NaTlHg2Sb2 (P-3m1)
functional: MACE-MPA-0+D3(BJ) (machine-learned potential)
bulk modulus: 29 GPa

Fe2Pd5Ni3 (C2/m)
functional: EAM (force field)
bulk modulus: 167 GPa

Ti2O3 (Ia-3)
functional: MACE-MPA-0 (machine-learned potential)
bulk modulus: 166 GPa
experiment: Ti2O3 (R-3c): bulk modulus 208 GPa

MoTi3S6Se2 (C2/m)
functional: PET-MAD-S 1.6 (machine-learned potential)
bulk modulus: 50 GPa

NbMoGa6 (P4/mmm)
functional: MACE-MPA-0 (machine-learned potential)
bulk modulus: 139 GPa

Zr2TaVGe2 (Immm)
functional: MACE-MPA-0 (machine-learned potential)
bulk modulus: 142 GPa

ZrCdAl2 (P4/mmm)
functional: r²SCAN
bulk modulus: 104 GPa

LiLaAu2Zn2 (C2/m)
functional: PBEsol
remark: doubtful: it relaxed to a cell whose proportions differ from the given one's by over 8%
bulk modulus: 81 GPa

Pd5Zn (P4/mmm)
functional: PET-OMAD-S (machine-learned potential)
bulk modulus: 183 GPa

Mg7Ga (P-6m2)
functional: PBEsol
bulk modulus: 40 GPa

Rb2MgF2I2 (I4/mmm)
functional: PBEsol
bulk modulus: 19 GPa

WCoNi2Al4 (P4/mmm)
functional: PET-OMat-S (machine-learned potential)
remark: doubtful: it relaxed to a cell whose proportions differ from the given one's by over 8%
bulk modulus: 163 GPa

ordered Cd0.25Zn0.75S0.5Te0.5 (R3m)
functional: PET-MAD-S 1.6 (machine-learned potential)
bulk modulus: 54 GPa

Cu2HgPbSe2Te2 (C2)
functional: MACE-MPA-0 (machine-learned potential)
bulk modulus: 40 GPa

Ba2RuFeO6 (Fm-3m)
functional: PET-OMat-S (machine-learned potential)
bulk modulus: 144 GPa

Cs2N3Br (P4/mbm)
functional: SevenNet-0 (machine-learned potential)
bulk modulus: 11 GPa

In8N7Sb (P-4m2)
functional: r²SCAN
bulk modulus: 114 GPa

Ti4N2O5 (I4cm)
functional: MACE-MPA-0 (machine-learned potential)
bulk modulus: 195 GPa

RuPt2CoGe2 (P-6m2)
functional: MACE-MPA-0 (machine-learned potential)
bulk modulus: 205 GPa

Ca2CoNi3 (C2/m), on the lattice of Ca2CoPt3
functional: PBEsol
bulk modulus: 45 GPa

Nb (Im-3m)
functional: LDA
bulk modulus: 192 GPa
experiment: bulk modulus 169 GPa (298 K, isothermal, ultrasonic)

CuInGe2O6 (R3)
functional: MACE-MPA-0 (machine-learned potential)
bulk modulus: 134 GPa

YCd2 (Cmcm)
functional: MACE-MPA-0 (machine-learned potential)
bulk modulus: 50 GPa

PdAuSb2 (P-3m1), 2 GPa
functional: SevenNet-l3i5 (machine-learned potential)
bulk modulus: 99 GPa